Simulation summary

[DFT (r2SCAN)] InGaZnO4 [R3m], biaxially strained by +1% in the (0001) plane: strain normal to the (0001) plane = -0.971 %
[DFT (PBEsol)] Zn3S2Se [P3m1], biaxially strained by -1.5% in the (0001) plane: strain normal to the (0001) plane = 0.997 %
[DFT (r2SCAN)] CaMn2As2 [P-3m1], biaxially strained by +1% in the (0001) plane (remark: not the ground state): strain normal to the (0001) plane = -0.627 %
[hybrid DFT (HSE06)] Hf2N2Se [P63/mmc], biaxially strained by +1.5% in the (0001) plane: strain normal to the (0001) plane = -1.026 %
[DFT (r2SCAN)] PbSc2RuO6 [R3], biaxially strained by -1% in the (0001) plane: strain normal to the (0001) plane = 1.133 %
[r2SCAN+D3(BJ)] Ti3S2Se4 [P3m1], biaxially strained by +1% in the (0001) plane: strain normal to the (0001) plane = -0.558 %
[hybrid DFT (HSE06)] In2Al3As2Sb3 [R3m], -4.5% biaxial strain in the (0001) plane: strain normal to the (0001) plane = 2.583 %
[DFT (r2SCAN)] GeSi5C5Sn [P3m1], biaxially strained by -0.8% in the (0001) plane: strain normal to the (0001) plane = 0.280 %
[hybrid DFT (HSE06)] ordered Cd0.375Hg0.25Zn0.375S [P3m1], biaxially strained by -1% in the (0001) plane: strain normal to the (0001) plane = 0.751 %
[DFT (r2SCAN)] HfSi5C6 [R3], biaxially strained by -1.5% in the (0001) plane: strain normal to the (0001) plane = 0.856 %
[DFT (r2SCAN)] CsTiO6I [P312], biaxially strained by -3% in the (0001) plane: strain normal to the (0001) plane = 1.965 %
[DFT (r2SCAN)] B3PAsSb [P3m1], biaxially strained by -0.75% in the (0001) plane: strain normal to the (0001) plane = 0.173 %
[r2SCAN+rVV10] SnSb2Te4 [R-3m], -2.4% biaxial strain in the (0001) plane: strain normal to the (0001) plane = 2.637 %
[DFT (r2SCAN)] InAlPSb [R3m], -1.2% biaxial strain in the (0001) plane: strain normal to the (0001) plane = 0.615 %
[DFT (r2SCAN)] ordered Sn0.4Ge0.2Si0.4 [R-3m], biaxially strained by -1.6% in the (0001) plane: strain normal to the (0001) plane = 0.758 %
[DFT (r2SCAN)] ZrTi2Ni3Si3 [P3m1], -1.5% biaxial strain in the (0001) plane: strain normal to the (0001) plane = 1.049 %